First-principles data

- Ni2(BO3)(CO3) (P2/c): r²SCAN mass density 4.59 g cm⁻³, cohesive energy of the solid 5.59 eV atom⁻¹, DOS(E_F) 0.11 per eV per atom
- F30MgV4Zr5 (R-3): r2SCAN+U E_form -3.73 eV atom⁻¹
- La2Mn2O10Sr5 (R-3m): r2SCAN+U volume 16.3 A^3/atom
- bonaccordite (BFeNi2O5): r2SCAN+U magnetic moment per atom 0.33 μB per atom
- MoOsTaV (P4/nmm): r²SCAN mass density 14.25 g cm⁻³, cohesive energy of the solid 6.97 eV atom⁻¹, DOS(E_F) 0.298 per eV per atom
- Al2BrCuSe3 (Cm): r2SCAN+rVV10 magnetic moment per atom 0.00 μB per atom
- CrO6TeYb (P21212): r2SCAN+U volume 11.8 A^3/atom
- CrO3V (R-3): r2SCAN+U maximum local moment m_max 2.41 μ_B, magnetisation μ_0M 0.00 T, lowest energy among non-FM spin configurations, referenced to FM -22 meV per magnetic atom